1. TiWN (I4_1md), point defect S_N, substitution level 1/10: OFR2 DOS within ~0.4 eV of E_F 0.540 states/eV per atom
2. L10 NiPt (P4/mmm), point defect Ag_Ni, substitution level 1/16: DFT-LDA DOS within ~0.4 eV of E_F 1.695 states/eV per atom, spin polarization near the Fermi level -21.11 %, net spin magnetic moment per cell 10.88 μ_B, highest spin magnetic moment among all atomic sites 0.575 μ_B